{"formula": "CGe₆Sn", "sg": "No. 156", "case": "Sb dopant on a Sn site, site fraction 1/4", "xc": "PBE", "N(E) within ~0.4 eV of EF [states/eV per atom]": 0.129}
{"formula": "As₄BiP₂Pd₈SbSr₄", "sg": "No. 107", "xc": "PBE", "N(E) within ~0.4 eV of EF [states/eV per atom]": 0.444, "ΔH_mix relative to Sr₂Pd₄As₂SbP (P4mm) and Sr₂Pd₄As₂BiP (P4mm) [meV per atom]": 1.150}
{"formula": "Ag₄KNaS₃", "sg": "No. 8", "xc": "r2SCAN", "V/N [Å3/atom]": 21.7}
{"formula": "AlSb", "case": "neutral Sb vacancy defect, cell size N_atoms = 32", "xc": "HSE06+D3(BJ)", "remark": "doubtful", "total spin magnetic moment of the cell [Bohr magnetons]": 1}
{"formula": "Sb2Se2Te", "sg": "R-3m", "case": "sheet, 1 layer", "xc": "revPBE+D3(BJ)", "theoretical minimum direct band gap [eV]": 1.044}
{"formula": "BrOV", "sg": "No. 59", "case": "two-dimensional structure, 1-layer-thick film", "xc": "LDA", "vacuum work function [eV]": 5.04}
{"formula": "AgGe₂Na₃S₆", "sg": "No. 1", "xc": "MACE-MPA-0 (machine-learned potential)", "remark": "doubtful: the cell and its end members may not have kept one structure", "ΔH_mix relative to Ag₂GeS₃ (Cmc21) and Na₂GeS₃ (Cmc21) [meV per atom]": 6.187}
{"formula": "InN₄Sc₂Y", "sg": "No. 25", "case": "neutral N vacancy defect (site 2 of 4), cell size N_atoms = 32", "xc": "PBE", "mean outward relaxation of the nearest neighbours around the defect [Å]": -0.004, "maximum host-atom displacement [Å]": 0.118}
{"formula": "In3Ga3P5As", "sg": "P3m1", "case": "neutral In vacancy (next to 4 P), 36-atom cell, from the pure elements", "xc": "LDA", "remark": "doubtful: it includes the strain energy of another functional's geometry", "formation energy [eV]": 4.14}
{"formula": "MgZn2S3", "sg": "R3m", "case": "(11-20) surface, 7.7 Å film", "xc": "HSEsol", "theoretical minimum direct band gap [eV]": 3.983}
{"formula": "Bi₄S₅Sb₂Te₄", "case": "two-dimensional structure", "xc": "HSEsol", "remark": "doubtful: it includes the strain energy of another functional's geometry", "enthalpy of mixing from the two-dimensional end members Bi₄Sb₂Te₉ and Bi₄Sb₂S₉ of the same structure type [meV per atom]": 37.60}
{"formula": "AlAsGaSb", "sg": "No. 156", "case": "O dopant on an As site (next to 4 Al), 12.5% O-doped", "xc": "PBE", "theoretical energy of the lowest unoccupied state relative to the highest occupied state [eV]": 0.000}
{"formula": "BaLiP", "sg": "No. 157", "case": "Ge dopant on a P site (next to 3 Ba and 6 Li), site fraction 1/9", "xc": "PBEsol", "theoretical largest Eg near the Fermi energy [eV]": 0.734, "theoretical energy of the lowest unoccupied state relative to the highest occupied state [eV]": 0.000}
{"formula": "AlAs₅Ga₃In₂P", "sg": "No. 1", "xc": "PBE", "ΔH_mix relative to In₂Ga₃AlAs₆ (C2) and In₂Ga₃AlP₆ (C2) [meV per atom]": 2.863}
{"formula": "C₂NbV", "sg": "No. 187", "case": "(11-20) slab, 4.5 Å thick", "xc": "PBEsol", "surface energy [J/m^2]": 3.31}
{"formula": "AgCd₃Zn₄", "sg": "No. 229", "xc": "PET-OMat-S (machine-learned potential)", "ΔH_mix relative to AgZn (Pm-3m) and CdZn (Pm-3m) [meV per atom]": 19.72}